At the rev-vdW-DF2 level, the dissociation Rh(PF3)2* → Rh(PF3)* + PF3* on the Si-terminated RhSi(011) surface (MnP structure, axis setting b < a < c) precovered with 12.6 Si atoms per nm² (surface cell area 1.58 nm²) (remark: the barrier may be too high, as the path starts above the reactants' lowest state; the search may have missed a lower arrangement of the layer) shows a d_TS(Rh-P), breaking bond of 2.83 angstrom, a transition-state imaginary-mode wavenumber with immobile slab atoms, sign dropped of 84 1/cm, a net charge on the adsorbate at the saddle point (Bader partitioning) of -0.62 e and a zero-point vibrational energy correction to the forward reaction barrier of -0.03 eV.

According to DFT-r2SCAN, Mg migration by the vacancy mechanism in Ta2N (space group P-31m) (on Ta's site, paired with a vacancy of Ta) has a Q_Bader(Mg), lowest-energy state of 1.61 e, a magnetic moment of Mg in the lowest-energy state of 0 Bohr magnetons, a defect-induced volume change upon relaxation, lowest-energy state of -4.4 Å^3 and a shortest Mg–N interatomic distance in the most stable configuration of 2.17 angstrom.

According to PBEsol on HSE06 geometries, the N(O)-V(In) complex in bixbyite indium oxide (space group Ia-3, #206) (charge +1, spin 1/2, on the In site with 6 O at a mean 2.19 Å, about C1 symmetry, nucleus: In with 6 O at 2.12 to 2.30 Å, 3.04 Å from the atom with the most spin) (remark: this charge is never the stable one; the isotropic part lacks core polarization) has a Fermi contact hyperfine parameter a of ¹¹⁵In of 118 MHz and a b(¹¹⁵In) (A∥ = a + 2b) of 6.29 MHz.

According to r2SCAN on HSE06 geometries, N on As's site next to Sn on Ga's site in zinc-blende GaAs (space group F-43m) (charge 0, spin 1/2, about C3v symmetry, nucleus: As with 4 Ga at 2.46 Å, 8.27 Å from the atom with the most spin, mean of 3 alike) (remark: a mean over unlike nuclei or directions) has a ⁷⁵As NQCC of 3.56 MHz and a Voronoi spin population of the atom of 0.017 electrons.

At the DFT-HSE06 level, Ba-Ta co-doped m-ZrO2 (P21/c), 6.25 cat% Ba and 12.5 cat% Ta (zero stress, one Zr26Ta4Ba2O64 special quasirandom structure (SQS)) (remark: not checked against measurements; the monoclinic phase is strongly distorted) shows a mean electronic dielectric constant of 4.50.

According to DFT-PBEsol, the band of the O-H stretch of hydrogen-bonded OH bonded to Si (one mode per cell) at the reacting site after the step O-HfBr3* + NH3 → O-HfBr2(NH2)* + HBr (earlier: HfBr4 binds at O-H and loses Br as HBr) on alpha-cristobalite SiO2 (101) surface carrying 4.9 × 10¹⁴ single silanols/cm² (cell area 1.6 nm²) (remark: another conformer than in r2SCAN+rVV10; the product may have lower forms) has a bond length averaged over the stretching bonds of 1.024 angstrom.

At the DFT-HSE06 level, C_O with added H near the a-SiO2/a-InGaZnO4 interface (a-InGaZnO4 side of interface 2, d = 2.2 Å) (remark: one site in one model; the passivant doesn't stay bonded at the defect) shows a net magnetic moment (spin only) in charge state +5 of 0.00 Bohr magnetons.

According to DFT-HSE06, Y on Al's site in a stack of amorphous Al2O3 between Ru(0001) electrodes (interface #1, 2.4 Å from the electrode's outermost atomic layer, first shell of 3 O and 2 Ru, 10.5×10¹³/cm²) (remark: one site in one model; run without spin; only its sign was checked against measurements) has a change in n-type Schottky barrier height, ΔSBH_n (positive with rising EWF) of 0.00 eV.

According to r2SCAN-D4//rev-vdW-DF2, solid Fe(C11H23ClGeN2)(CO)4 (C11H23ClGeN2 has SMILES CC(C)[N]1C(C(C)(C)C)=[N+](C(C)C)[Ge-]1[Cl]) (orthorhombic molecular crystal in Pbca with 8 formula units in the unit cell) (remark: the same calculation in rev-vdW-DF2 missed its lab check on differences between like compounds) has a sublimation energy excluding zero-point and thermal contributions of 115.5 kJ mol⁻¹, an approximate solid-to-gas enthalpy change at 298 K (static energy change − 2RT) of 110.5 kJ mol⁻¹ and a D4 contribution to ΔE_sub (static) of 71.4 kJ mol⁻¹.

According to rev-vdW-DF2, the surface reaction N2H4* → NH2NH* + H* on the (211) face of iridium at an initial methylcyclopentadienyl (MeCp) coverage of 1.6 nm⁻² (surface cell area 1.82 nm²) (remark: this method missed its lab check on clean surfaces' barriers) has an E_a from the adsorbed reactant of 0.56 eV and a transition-state energy relative to the separately adsorbed products of 1.23 eV.

According to DD-PBE0 on HSE06 geometries, the F(O)-V(O) complex in hexagonal lanthanum oxide (space group P-3m1, #164) (charge -1, spin 1, on the O site with 6 La at a mean 2.73 Å and the O site with 4 La at a mean 2.39 Å, about Cs symmetry, nucleus: La with 6 O at 2.38 to 2.85 Å, 3.68 Å from the atom with the most spin) (remark: hardly checked against measurements for such a metal; the orbital term is left out, and may be large; the isotropic part lacks core polarization) has an isotropic part of the ¹³⁹La hyperfine tensor of -7.68 MHz and an anisotropic HF constant b of ¹³⁹La (defined by A∥ = a + 2b) of 3.62 MHz.

According to LC-ωPBE-D3(BJ)/SMD//B3LYP-D4, solution-phase oxidation of the Ge-Ge linkage of Ge(OH)3-GeH3 (a molecular cluster representing germanium) by H2O2 together with HF in water (3 additional explicit water molecules, 1 M preassociated etchant, stepwise oxidation) (remark: this method missed its lab check; the change with temperature is unreliable; B3LYP-D4 and ωB97M-V disagree, so the saddle may be misplaced; ωB97M-V's barriers for Ge and SiGe are far above those from measured etch rates) has a decadic logarithm of the Eyring–Polanyi rate per bond in s⁻¹ at 80 °C with the pre-formed etchant complex at 1 mol dm⁻³ of -13.3.

At the DFT-r2SCAN level, the C(Si)-H(i) complex in zinc-blende SiGe (an ordered alloy, charge 0, C3v symmetry, local vibrational mode: the 4th highest of 4) shows a harmonic wavenumber ν̃ of 486 1/cm, a wavenumber ν̃ in the harmonic approximation for ²H on the defect's H site of 471 1/cm and a harmonic LVM frequency (defect carbon as ¹³C instead of ¹²C) of 471 1/cm.

At the DFT-PBEsol level, Sn (tin) (space group I41/amd, #141) (β-Sn-type lattice sheared on (010) toward [100], with every other stress component relaxed) shows a τ_true at shear strain γ = 1.4% of 0.35 GPa, a τ_true at shear strain γ = 3.5% of 0.84 GPa, a τ_true at shear strain γ = 5.2% of 1.22 GPa, a τ_true at shear strain γ = 7% of 1.55 GPa and a τ_true at shear strain γ = 7.4% of 1.61 GPa.

According to harmonic transition-state theory on optB88-vdW//rev-vdW-DF2, the reaction MoO2I* → MoOI* + O* on Mo(110) precovered with 6.2 O per nm² (1.12 nm² cell) (remark: the same calculation in rev-vdW-DF2 missed its lab check on clean surfaces' barriers; the layer rearranges into a higher form than its reference, and a lower one may exist) has a log10(k_f/s⁻¹) at 200 °C of 8.3, a log10(k_f/s⁻¹) at 300 °C of 9.1 and a log10(k_f/s⁻¹) at 400 °C of 9.7.

At the DFT-r2SCAN level, the F(O)-V(Sc) complex in cubic scandium oxide (global-minimum configuration found for each charge state) (remark: not checked against measurements) shows a relaxation volume for q = -2, E_F at the VBM of 7.1 Å^3, a defect relaxation volume in charge state -2 at E_F = E_CBM of 4.5 Å^3, a minimum dE_f/dε over defect orientations for biaxial tensile strain in the (001) plane, q = -2, E_F at the VBM of -104 meV/%, a maximum dE_f/dε over defect orientations for biaxial tensile strain in the (001) plane, q = -2, E_F at the VBM of -73 meV/%, a lowest slope of formation energy vs. tensile strain among defect orientations, uniaxial stress along [110], charge -2, Fermi level at the valence band maximum of -64 meV/% and a max. dE_f/dε over orientations (uniaxial stress ∥ [110], tensile ε > 0, q = -2, E_F = E_VBM) of 7 meV/%.